Relaxed structures from a DFT study of these cases:
- (2,4-dimethylpentadienyl)(ethylcyclopentadienyl)ruthenium adsorbed on a full inhibitor layer of acetylacetone (enol) (bound by Hacac → C5H7O2* + ½ H2; 2.7 per nm²) on bare Cu(111)
- the reaction Ru(EtCp)(dmpd) → C14H19Ru* + H* (by C-H scission; Ru(EtCp)(dmpd) = (2,4-dimethylpentadienyl)(ethylcyclopentadienyl)ruthenium) at a full inhibitor layer of acetylacetone (enol) (bound by Hacac → C5H7O2* + ½ H2; 2.7 per nm²) on bare Cu(111)
- (2,4-dimethylpentadienyl)(ethylcyclopentadienyl)ruthenium adsorbed on a full inhibitor layer of acetylacetone (enol) (bound by Hacac → C5H7O2* + ½ H2; 2.7 per nm²), less one molecule per cell, on bare Cu(111)
- the reaction Ru(EtCp)(dmpd) → C14H19Ru* + H* (by C-H scission; Ru(EtCp)(dmpd) = (2,4-dimethylpentadienyl)(ethylcyclopentadienyl)ruthenium) at a full inhibitor layer of acetylacetone (enol) (bound by Hacac → C5H7O2* + ½ H2; 2.7 per nm²), less one molecule per cell, on bare Cu(111)

They can include metastable forms and reference structures, such as a clean host or a free molecule. Learned potentials proposed many of the starting structures, and made any amorphous part.

A slab (C15Cu108H21O6), relaxed in r2SCAN+rVV10 with the first 54 atoms held:
150
Lattice="13.0813 0 0 -6.5407 11.3288 0 0 0 25" pbc="T T F"
Cu 2.907 0 6
Cu 7.267 0 6
Cu 11.628 0 6
Cu 0.727 1.259 6
Cu 5.087 1.259 6
Cu 9.448 1.259 6
Cu -1.454 2.518 6
Cu 2.907 2.518 6
Cu 7.267 2.518 6
Cu 0.727 3.776 6
Cu 5.087 3.776 6
Cu 9.448 3.776 6
Cu -1.454 5.035 6
Cu 2.907 5.035 6
Cu 7.267 5.035 6
Cu -3.634 6.294 6
Cu 0.727 6.294 6
Cu 5.087 6.294 6
Cu -1.454 7.553 6
Cu 2.907 7.553 6
Cu 7.267 7.553 6
Cu -3.634 8.811 6
Cu 0.727 8.811 6
Cu 5.087 8.811 6
Cu -5.814 10.07 6
Cu -1.453 10.07 6
Cu 2.907 10.07 6
Cu 1.454 0 8.056
Cu 5.814 0 8.056
Cu 10.174 0 8.056
Cu -0.727 1.259 8.056
Cu 3.634 1.259 8.056
Cu 7.994 1.259 8.056
Cu 1.454 2.518 8.056
Cu 5.814 2.518 8.056
Cu 10.174 2.518 8.056
Cu -0.727 3.776 8.056
Cu 3.634 3.776 8.056
Cu 7.994 3.776 8.056
Cu -2.907 5.035 8.056
Cu 1.454 5.035 8.056
Cu 5.814 5.035 8.056
Cu -0.727 6.294 8.056
Cu 3.634 6.294 8.056
Cu 7.994 6.294 8.056
Cu -2.907 7.553 8.056
Cu 1.454 7.553 8.056
Cu 5.814 7.553 8.056
Cu -5.087 8.811 8.056
Cu -0.727 8.811 8.056
Cu 3.634 8.811 8.056
Cu -2.907 10.07 8.056
Cu 1.454 10.07 8.056
Cu 5.814 10.07 8.056
Cu 2.158 1.241 10.127
Cu 6.536 1.241 10.079
Cu 10.902 1.236 10.106
Cu 0.002 2.499 10.105
Cu 4.352 2.501 10.081
Cu 8.702 2.504 10.068
Cu 2.173 3.766 10.086
Cu 6.539 3.777 10.122
Cu 10.891 3.77 10.063
Cu -0.001 5.026 10.077
Cu 4.345 5.008 10.086
Cu 8.708 5.038 10.129
Cu -2.2 6.29 10.127
Cu 2.173 6.279 10.083
Cu 6.537 6.275 10.125
Cu -0.018 7.535 10.114
Cu 4.346 7.525 10.071
Cu 8.715 7.538 10.138
Cu -2.183 8.794 10.14
Cu 2.192 8.81 10.119
Cu 6.532 8.799 10.075
Cu -4.359 10.06 10.092
Cu -0.013 10.051 10.111
Cu 4.352 10.075 10.126
Cu -2.181 11.309 10.099
Cu 2.183 11.3 10.102
Cu 6.523 11.324 10.134
Cu 7.272 0.001 12.123
Cu 2.905 0.057 12.119
Cu 5.106 1.286 12.108
Cu 9.414 1.267 12.088
Cu 2.913 2.53 12.134
Cu 7.26 2.484 12.128
Cu 11.608 2.525 12.095
Cu 9.462 3.708 12.08
Cu 0.737 3.773 12.131
Cu 5.062 3.753 12.141
Cu -1.416 4.963 12.083
Cu 2.894 5.006 12.144
Cu 5.026 6.242 12.123
Cu 0.749 6.25 12.128
Cu 2.883 7.5 12.13
Cu 7.164 7.499 12.132
Cu 5.032 8.732 12.055
Cu -3.624 8.786 12.117
Cu 0.744 8.78 12.138
Cu 7.233 10.064 12.069
Cu 0.739 1.293 12.22
Cu 7.219 4.966 12.225
Cu 9.467 6.229 12.191
Cu -1.376 7.512 12.2
Cu 2.858 10.033 12.229
Cu -1.36 10.081 12.176
Cu 5.062 11.317 12.201
O 7.889 8.789 13.63
O -2.831 10.122 13.662
O -0.146 0.497 13.932
O 8.249 5.646 13.902
O -2.464 7.059 13.893
O 3.959 10.54 13.927
H 8.204 0.227 14.897
H 7.979 3.148 14.926
H -0.133 6.148 14.922
C 7.908 8.956 14.908
C -2.979 10.11 14.94
C -0.589 1.046 15
H 0.276 2.972 14.955
C 8.718 5.123 14.973
C -2.229 6.405 14.968
C 3.746 11.221 14.99
H 5.834 8.957 15.287
H 4.804 0.425 15.424
H 6.59 7.374 15.394
H -0.924 10.205 15.44
C -3.137 5.501 15.536
C 11.241 0.747 15.558
C 0.279 2.097 15.619
C 7.912 4.023 15.588
H 6.858 4.306 15.618
C -0.881 6.601 15.587
H -0.646 7.666 15.631
C 6.725 8.43 15.647
C -4.116 9.592 15.566
C 2.381 11.101 15.594
H 1.312 1.743 15.661
H 2.109 10.046 15.674
C -1.855 10.706 15.722
H -2.836 5.003 16.447
H 10.964 1.27 16.464
H 8.842 0.26 16.564
H -0.061 2.398 16.609
H 8.263 3.747 16.581
H -0.799 6.153 16.576
H -4.167 9.656 16.644
H 6.812 8.552 16.724
H -2.004 10.641 16.798

A slab (C29Cu108H41O6Ru), relaxed in r2SCAN+rVV10 with the first 54 atoms held:
185
Lattice="13.0813 0 0 -6.5407 11.3288 0 0 0 27.5" pbc="T T F"
Cu 2.907 0 6
Cu 7.267 0 6
Cu 11.628 0 6
Cu 0.727 1.259 6
Cu 5.087 1.259 6
Cu 9.448 1.259 6
Cu -1.454 2.518 6
Cu 2.907 2.518 6
Cu 7.267 2.518 6
Cu 0.727 3.776 6
Cu 5.087 3.776 6
Cu 9.448 3.776 6
Cu -1.454 5.035 6
Cu 2.907 5.035 6
Cu 7.267 5.035 6
Cu -3.634 6.294 6
Cu 0.727 6.294 6
Cu 5.087 6.294 6
Cu -1.454 7.553 6
Cu 2.907 7.553 6
Cu 7.267 7.553 6
Cu -3.634 8.811 6
Cu 0.727 8.811 6
Cu 5.087 8.811 6
Cu -5.814 10.07 6
Cu -1.453 10.07 6
Cu 2.907 10.07 6
Cu 1.454 0 8.055
Cu 5.814 0 8.055
Cu 10.174 0 8.055
Cu -0.727 1.259 8.055
Cu 3.634 1.259 8.055
Cu 7.994 1.259 8.055
Cu 1.454 2.518 8.055
Cu 5.814 2.518 8.055
Cu 10.174 2.518 8.055
Cu -0.727 3.776 8.055
Cu 3.634 3.776 8.055
Cu 7.994 3.776 8.055
Cu -2.907 5.035 8.055
Cu 1.454 5.035 8.055
Cu 5.814 5.035 8.055
Cu -0.727 6.294 8.055
Cu 3.634 6.294 8.055
Cu 7.994 6.294 8.055
Cu -2.907 7.553 8.055
Cu 1.454 7.553 8.055
Cu 5.814 7.553 8.055
Cu -5.087 8.811 8.055
Cu -0.727 8.811 8.055
Cu 3.634 8.811 8.055
Cu -2.907 10.07 8.055
Cu 1.454 10.07 8.055
Cu 5.814 10.07 8.055
Cu 8.718 0.006 10.106
Cu 2.174 1.241 10.076
Cu 6.534 1.247 10.095
Cu 10.89 1.268 10.121
Cu -0.026 2.514 10.115
Cu 4.352 2.497 10.07
Cu 8.715 2.512 10.139
Cu 2.161 3.76 10.094
Cu 6.539 3.757 10.092
Cu 10.891 3.766 10.133
Cu -0.001 5.019 10.085
Cu 4.368 5.042 10.107
Cu 8.708 5.027 10.11
Cu -2.192 6.274 10.116
Cu 2.184 6.293 10.101
Cu 6.52 6.27 10.115
Cu -4.35 7.539 10.138
Cu -0.01 7.545 10.073
Cu 4.345 7.522 10.135
Cu -2.208 8.801 10.104
Cu 2.185 8.776 10.116
Cu 6.549 8.808 10.085
Cu -0.001 10.052 10.067
Cu 4.34 10.067 10.051
Cu -2.197 11.308 10.076
Cu 6.545 11.296 10.099
Cu -4.374 10.042 10.165
Cu 5.08 8.845 12.013
Cu 2.912 0.016 12.133
Cu 0.738 1.234 12.073
Cu 5.047 1.22 12.111
Cu 7.202 2.406 12.136
Cu 2.896 2.492 12.122
Cu 5.018 3.733 12.063
Cu 9.425 3.761 12.138
Cu 2.899 5.02 12.091
Cu 7.214 5.022 12.12
Cu -1.428 5.091 12.116
Cu 0.735 6.319 12.088
Cu 7.242 7.536 12.082
Cu -1.425 7.564 12.111
Cu 0.706 8.803 12.116
Cu -1.444 10.073 12.08
Cu 2.883 10.05 12.094
Cu 0.703 11.275 12.127
Cu 5.086 11.3 12.067
Cu 9.41 1.189 12.209
Cu 11.61 2.448 12.193
Cu 0.794 3.775 12.157
Cu 9.442 6.301 12.177
Cu -3.633 8.802 12.247
Cu 5.075 6.297 12.281
Cu 2.882 7.54 12.281
Cu 7.253 10.048 12.27
O -0.74 3.828 13.666
O 7.204 3.533 13.775
O 9.376 5.14 13.91
H 4.983 9.455 13.881
O 10.272 2.011 14.074
H 6.154 7.901 14.159
O -3.26 8.742 14.243
H 0.247 1.267 14.398
C 4.542 6.429 14.538
C 5.853 6.909 14.52
O 7.247 9.955 14.451
H 5.119 4.348 14.6
C 3.339 7.237 14.554
H 3.381 4.609 14.673
H 6.661 6.22 14.739
H 2.43 6.666 14.724
H -0.833 9.798 14.698
C 4.414 9.472 14.835
H 1.656 10.01 14.777
C 3.276 8.594 14.857
C -2.931 9.736 14.948
C 7.387 3.377 15.034
C -0.762 3.919 14.958
C 4.347 5.004 14.996
H 4.156 10.513 15.03
C -5.128 10.921 14.969
H 0.116 5.846 15.054
H 6.92 1.322 15.177
C 9.116 5.135 15.156
C -3.761 10.856 15.194
C 0.662 0.836 15.324
C 10.545 2.206 15.289
H 1.237 4.524 15.318
H 1.181 8.403 15.355
C 1.98 9.146 15.37
H 5.561 2.372 15.49
C 0.225 4.874 15.549
C -1.547 9.722 15.531
H 3.233 0.377 15.689
C 6.633 2.254 15.677
H -2.253 6.294 15.674
H 1.283 1.59 15.808
C -1.605 3.168 15.754
C 8.221 4.226 15.756
H -3.788 7.119 15.81
H 9.051 0.791 15.885
H -0.192 0.588 15.956
C -3.286 6.165 15.999
H -1.365 8.758 16.011
Ru 6.16 8.885 16.032
H 4.387 4.954 16.093
H -1.365 10.535 16.235
C 9.881 1.338 16.326
H 2.113 9.498 16.401
H 0.114 4.987 16.627
H 10.609 0.614 16.704
H 6.82 2.173 16.747
H -1.509 3.282 16.827
H 8.216 4.16 16.837
H -3.334 5.93 17.062
H 9.536 1.931 17.174
H 6.768 6.445 17.378
H 3.93 6.525 17.35
H -4.409 8.362 17.527
C 6.597 7.496 17.575
C 7.61 8.502 17.639
H 3.18 8.036 17.799
C 5.3 8.086 17.802
C 6.939 9.75 17.815
C 5.53 9.501 17.936
H -5.663 10.718 17.862
C 4.014 7.37 18.036
H 4.763 10.241 18.12
C 3.89 6.879 19.481
H 2.942 6.362 19.64
H 4.699 6.188 19.726
H 3.946 7.713 20.182
